{"formula": "SiI(CH3)3* dissociation into SiI(CH3)2* and CH3* on Cu(111)", "xc": "optB88-vdW//rev-vdW-DF2", "remark": "not checked against measurements; an adsorbate has partly split", "reaction energy with each species adsorbed separately [eV]": 0.42}
{"formula": "tetragonal pentatungsten trisilicide", "sg": "I4/mcm", "xc": "LAK", "remark": "not checked against measurements", "total Fermi surface area, summed over both spins [Å⁻²]": 19.3, "average Fermi velocity [×10⁵ m/s]": 4.48, "N(E_F) [states/(eV atom)]": 0.428}
{"formula": "a vacancy of Se in free-standing monolayer 1T-HfSe2", "xc": "hybrid DFT (HSE06)", "remark": "a shallow level, mostly set by the cell's size; depends on the cell's size; such values missed their lab check", "ε(+1/+2) − E_v [eV]": 0.84, "E_c − ε(+1/+2) [eV]": 0.53, "Fermi-level position of the +2/+1 charge-state transition, with the vacuum level as zero [eV]": -5.30, "ε(0/+1) − E_v [eV]": 1.14, "E_c − ε(0/+1) [eV]": 0.22, "Fermi-level position of the +1/0 charge-state transition, with the vacuum level as zero [eV]": -5.00}
{"formula": "amorphous 10:1:1 indium-gallium-zinc oxide", "case": "In atom (bonded to 5 O; to 6 O without the defect; 2.84 Å from the defect) at an O vacancy holding one H (charge +1; as H on metal; the missing O was bonded to 3 In and 1 Zn; nearest metals In at 2.1 Å, In at 2.2 Å, Zn at 2.4 Å, In at 2.8 Å and In at 3.4 Å)", "xc": "HSE06 on r²SCAN geometries", "remark": "such values missed their lab check, which had only other elements; a learned potential made the glass", "QCC C_Q for In-115 [MHz]": -337}
{"formula": "fluorinated β-Ga2O3(010), with 2.9 terminal F and 8.7 bridging F per nm²", "case": "etch step HCl(g) → Cl (on 1 Ga) + H (on 1 F) (HCl splitting its H-Cl bond, starting over Ga and O), 1.37 nm² cell", "xc": "r²SCAN+rVV10", "remark": "the path only exchanges a proton, and ends with the molecule whole; the surface is metastable, as it has a lower form", "calculated HOMO–LUMO gap of the thin slab at the transition state, including surface states [eV]": 3.22, "calculated thin-slab energy gap with the products still on the surface, taking surface states into account [eV]": 2.90}
{"formula": "hexagonal indium mononitride", "sg": "P6_3mc", "case": "Si_N at the (0001) I1 stacking fault, charge -1", "xc": "HSE06 on r²SCAN geometries", "remark": "not checked against measurements", "dopant segregation energy at the site closest to the fault plane, taken from the side of the polar fault with the lower dopant energy, negative values meaning segregation is favored [eV]": -0.097}
{"formula": "neutral La atom interacting with a neutral Hg atom in vacuum", "case": "lowest electronic state found, relative to the separate atoms", "xc": "scalar-relativistic MP2", "remark": "not checked against measurements", "E_int at R = 1 Å [eV]": 362.0, "E_int at R = 1.1 Å [eV]": 230.2, "E_int at R = 1.2 Å [eV]": 149.2, "E_int at R = 1.3 Å [eV]": 98.57, "E_int at R = 1.4 Å [eV]": 66.20, "E_int at R = 1.5 Å [eV]": 45.03}
{"formula": "conversion of adsorbed ethylcyclopentadiene to surface-bound ethylcyclopentadienyl and atomic hydrogen on Ir(211)", "case": "EtCpH: 1-ethylcyclopentadiene", "xc": "harmonic transition-state theory on optB88-vdW//rev-vdW-DF2", "remark": "the same calculation in rev-vdW-DF2 missed its lab check on barriers", "log10(k_f/s⁻¹) at 200 °C": 5.8, "log10(k_f/s⁻¹) at 300 °C": 7.1, "log10(k_f/s⁻¹) at 400 °C": 8.0, "base-10 logarithm of the per-site reverse rate constant in s⁻¹ at 300 °C and unit coverages": 3.8, "log10 of the probability of reaction per surface impingement from the gas at 300 °C": 0.0}